Simulation summary

formula, symmetry, case, theory, remark, result
W, #229, Mo on a lattice site, r²SCAN, not checked against measurements, solution energy (against bulk Mo) 0.00 eV
Al interstitial in carbon-doped oxide (SiCOH) with CH3:Si = 2:3, -, "total charge +1, EF halfway between the band edges, sample mean over cells with the metal at each cell's lowest-energy site", r²SCAN, not checked against measurements; the glass is a bond-switching model, solution energy (against bulk Al) 0.76 eV; solution energy (against a free Al atom) -2.83 eV
Al₃Ti, #139, "bound Cl–vacancy pair, with the vacancy on the Ti site,, Cl with 3 Ti and 9 Al neighbors, one Al leaving its site to form the antisite Al_Ti, incl. vacancy formation, μ_Cl from HCl consumed and H₂ released, μ_Ti from pure Ti", r²SCAN, not checked against measurements, solution energy (without zero-point energy) 4.09 eV; solution energy (with zero-point energy) 4.08 eV
Sr interstitial in carbon-doped oxide (SiCOH) with CH3:Si = 2:3, -, "total charge +2, EF halfway between the band edges, sample mean over cells with the metal at each cell's lowest-energy site", r2SCAN+rVV10 on r2SCAN geometries, not checked against measurements; the glass is a bond-switching model, solution energy (against bulk Sr) -1.71 eV; solution energy (against a free Sr atom) -3.69 eV